Calculated properties

| Compound | System | Method | Remark | Enthalpy minus the summed enthalpies of the isolated reactants, all at 298 K [kJ mol⁻¹] |
|---|---|---|---|---|
| reactant complex of the gas-phase abstraction Sc(MeCp)3 + CH3 → Sc(cyclo[C(CH2)CHCHCHCH])(MeCp)2 + CH4 | spin-1/2 state | ωB97M-V//ωB97X-D3(BJ) | not checked against measurements | -16.0 |
| reactant-side complex (gas-phase protolysis, Al(C2H5)Cl2 + HCl → AlCl3 + C2H6) | in the singlet electronic state | PW6B95-D3(BJ)//ωB97X-D3(BJ) | not checked against measurements | -30.6 |
| intermediate in the gas-phase ligand metathesis TaH(CH3)2Cl2 + AlH3 → TaH2(CH3)Cl2 + AlH2(CH3) | on the singlet surface, new bonds made with the old ones still present | PW6B95-D3(BJ)//ωB97X-D3(BJ) | not checked against measurements | -100.5 |
| the product complex of the gas-phase ligand exchange RhCl3 + SiH(CH3)3 → RhHCl2 + SiCl(CH3)3 | singlet | r2SCAN-D4//ωB97X-D3(BJ) | not checked against measurements; a ground state's spin is unsure | -191.8 |
| WBr4Cl···Al(CH3)2Br product complex formed by gas-phase ligand exchange between WBr5 and Al(CH3)2Cl | spin-1/2 state | PBE0-D3(BJ)//ωB97X-D3(BJ) | not checked against measurements; strong spin-orbit coupling is left out | -99.1 |
| the product complex of the gas-phase reaction HfCp2Cl2 + Si(OSiH3)3 → HfCp2Cl + SiCl(OSiH3)3 | doublet; second reactant: a molecular model of an E′ centre, which is a threefold Si with an unpaired electron; surface modeled: silica | ωB97M-V//ωB97X-D3(BJ) | not checked against measurements; strong spin-orbit coupling is left out | -90.2 |
| the reactant complex of the gas-phase protolysis Rh(NH2)2F4 + NH3 → Rh(NH2)3F3 + HF | quartet | ωB97M-V//ωB97X-D3(BJ) | not checked against measurements | -36.1 |
| reactant complex for WCl5 + cyclo[OSiH2OSiH2OSiH2OSiH2] → W(OSiH2OSiH2OSiH2OSiH2Cl)Cl4 in the gas phase | doublet; second reactant: a molecular model of a siloxane ring of four Si; surface modeled: silica | ωB97M-V//ωB97X-D3(BJ) | not checked against measurements; strong spin-orbit coupling is left out | -48.2 |
| reactant complex of the gas-phase ligand exchange TaBr5 + Al(N(CH3)2)3 → Ta(N(CH3)2)Br4 + Al(N(CH3)2)2Br | in the singlet electronic state | ωB97M-V//ωB97X-D3(BJ) | not checked against measurements | -37.1 |
| reactant-side complex (gas-phase ligand exchange, ScH2Br + AlH3 → ScH3 + AlH2Br) | in the singlet electronic state | PW6B95-D3(BJ)//ωB97X-D3(BJ) | not checked against measurements | -190.0 |
| the product complex of the gas-phase protolysis Ta((CH3)3CN)(N(CH3)2)3 + CH3CH(CH3)OH → Ta(CH3CH(CH3)O)((CH3)3CN)(N(CH3)2)2 + HN(CH3)2 | singlet | PW6B95-D3(BJ)//ωB97X-D3(BJ) | not checked against measurements | -115.6 |
| reactant complex of the gas-phase reaction Ru(C2H5)Cp(CO)2 + C6H5OH → Ru(OC6H5)Cp(CO)2 + C2H6 | singlet; second reactant: a molecular model of a phenolic hydroxyl; surface modeled: an oxidised carbon mask, or a resist | PBE0-D3(BJ)//ωB97X-D3(BJ) | not checked against measurements | -24.0 |
| reactant-side complex (gas-phase ligand exchange, WH2Cl4 + BH3 → WH3Cl3 + BH2Cl) | in the singlet electronic state | PW6B95-D3(BJ)//ωB97X-D3(BJ) | not checked against measurements | -94.4 |
| the reactant complex of the gas-phase abstraction Cu(iPr-amd) + O → Cu(CH3CH(CH2)NC(CH3)NCH(CH3)CH3) + OH | triplet; iPr-amd: N,N'-diisopropylacetamidinate | r2SCAN-D4//ωB97X-D3(BJ) | not checked against measurements | -326.1 |
| the reactant complex of the gas-phase protolysis NiCl2 + HI → NiClI + HCl | triplet | r2SCAN-D4//ωB97X-D3(BJ) | not checked against measurements | -44.2 |
| an intermediate of the gas-phase silylation Pt(acac)2 + SiH2Cl2 → Pt(SiHCl2)(acac) + Hacac | singlet, whose only reacting bonds are the old Pt-O and the new Pt-Si; Hacac: acetylacetone (enol), acac: acetylacetonate | PBE0-D3(BJ)//ωB97X-D3(BJ) | not checked against measurements | -62.2 |
| intermediate structure of the gas-phase reaction Si(OCH3)3(CH2CH2CH3) + Si(OH)(OSiH3)3 ⟶ Si(OH)(OCH3)2(CH2CH2CH3) + Si(OCH3)(OSiH3)3 | singlet, with both the old and the new bonds; second reactant: a molecular model of a lone silanol; surface modeled: silica | PBE0-D3(BJ)//ωB97X-D3(BJ) | not checked against measurements | 39.6 |
| NiClI···SiH2ClI product complex formed by gas-phase ligand exchange between NiCl2 and SiH2I2 | S = 1 | r2SCAN-D4//ωB97X-D3(BJ) | not checked against measurements | -81.5 |
| product complex of the gas-phase ligand exchange Rh(acac)(cod) + SiCl4 → Rh(cod)Cl + SiCl3OC(CH3)(CHC(CH3)(O)) | singlet; acac: acetylacetonate, cod: 1,5-cyclooctadiene | PW6B95-D3(BJ)//ωB97X-D3(BJ) | not checked against measurements | -51.1 |
| reactant-side complex (gas-phase protolysis, Hf(NH2)2F2 + NH3 → Hf(NH2)3F + HF) | in the singlet electronic state | ωB97M-V//ωB97X-D3(BJ) | not checked against measurements | -79.4 |
| product complex for the gas-phase silylation reaction IrCl3 + SiHCl3 → Ir(SiCl3)Cl2 + HCl | S = 1 | r2SCAN-D4//ωB97X-D3(BJ) | not checked against measurements; strong spin-orbit coupling is left out | -103.0 |
| reactant-side complex (gas-phase protolysis, Ti(CH3O)3Cl + CH3OH → Ti(CH3O)4 + HCl) | in the singlet electronic state | PW6B95-D3(BJ)//ωB97X-D3(BJ) | not checked against measurements | -39.4 |
| product complex of the gas-phase silylation MoHCp(CO)3 + SiH4 → MoH(SiH3)(CO)3 + CpH | in the singlet electronic state | ωB97M-V//ωB97X-D3(BJ) | not checked against measurements | 64.4 |
| intermediate of the gas-phase protolysis Ru(C2H5)Cp(CO)2 + CH3OH → Ru(CH3O)Cp(CO)2 + C2H6 | singlet, in which the incoming O or N is bound to a CO's carbon | r2SCAN-D4//ωB97X-D3(BJ) | not checked against measurements | 47.3 |
| reactant complex of the gas-phase ligand exchange Mo((CH3)3CN)2Cl2 + BH3 → MoH((CH3)3CN)2Cl + BH2Cl | in the singlet electronic state | PBE0-D3(BJ)//ωB97X-D3(BJ) | not checked against measurements | -137.4 |
| the product complex of the gas-phase ligand exchange Ta((CH3)3CN)(N(CH3)2)3 + Al(CH3)2Cl → Ta((CH3)3CN)(N(CH3)2)2Cl + Al(N(CH3)2)(CH3)2 | singlet | ωB97M-V//ωB97X-D3(BJ) | not checked against measurements | -200.2 |
| product complex of the gas-phase abstraction Pt(acac)2 + O → Pt(CH3C(O)CHC(CH2)O)(acac) + OH | triplet; acac: acetylacetonate | r2SCAN-D4//ωB97X-D3(BJ) | not checked against measurements | -172.0 |
| reactant complex of the gas-phase reaction Hf(MeCp)2(CH3)2 + Si(OH)2(OSiH3)2 → Hf(OSi(OH)(OSiH3)2)(MeCp)2(CH3) + CH4 | singlet; second reactant: a molecular model of a geminal silanol; surface modeled: silica | PW6B95-D3(BJ)//ωB97X-D3(BJ) | not checked against measurements | -34.6 |
| product complex of the gas-phase ligand exchange Ir(acac)(cod) + SiH3N(CH3)2 → Ir(N(CH3)2)(cod) + SiH3OC(CH3)(CHC(CH3)(O)) | singlet; acac: acetylacetonate, cod: 1,5-cyclooctadiene | PW6B95-D3(BJ)//ωB97X-D3(BJ) | not checked against measurements | -47.6 |
| the product complex of the gas-phase protolysis Ni(CH2CHCH2)Cp + PH3 → Ni(PH2)Cp + CH3CHCH2 | singlet | PW6B95-D3(BJ)//ωB97X-D3(BJ) | not checked against measurements | -45.9 |
| product complex (PC) for SiH2I2 + CH3C(O)OH → SiH2IOC(CH3)(O) + HI (protolysis, gas phase) | in the singlet electronic state | PBE0-D3(BJ)//ωB97X-D3(BJ) | not checked against measurements | -9.9 |
| encounter complex of VCl4 and (CH3)2NNH2 in the gas-phase protolysis yielding V(CH3N(CH3)NH)Cl3 and HCl | spin-1/2 state | r2SCAN-D4//ωB97X-D3(BJ) | not checked against measurements | -74.0 |